First-principles data

Within r2SCAN+D3(BJ)+SOC, SnAuPd4 (C2/m) is found to have a volume of 15.8 Å³ per atom.

Zn2PtTa (P4mm) was studied in r2SCAN, where its formation energy equals -0.36 eV per atom.